Calculations on ZrSe₃ (space group P2₁/m, monoclinic) (carriers: electrons) with DFT-HSE06 yield a min[E_CB2(k) − E_CB1(k)] for k near the CBM (HSE06, up to 5 eV) of 0.19 eV.